Calculated properties

Task: estimate the r2SCAN meta-GGA result for an O atom (bonded to 1 In, 1 Ga and 1 Zn; 3.29 Å from the defect) at an O vacancy (charge +2; the missing O was bonded to 2 In, 1 Ga and 1 Zn; nearest metals In at 2.0 Å, Zn at 2.1 Å, Ga at 2.3 Å, In at 2.8 Å and In at 2.8 Å) in amorphous InGaZnO4 (cooled at 3 K/ps) (remark: not checked against measurements; a learned potential made the glass; includes a lasting rearrangement of the glass; without the cell's charged background, about 0.2 eV higher per unit of positive charge; with the core hole its sign may differ).
Answer: initial-state chemical shift of the O 1s binding energy from its mean in the defect-free film -0.30 eV and initial-state O 1s core-level shift (CLS) from the same atom's binding energy in the pristine structure -0.05 eV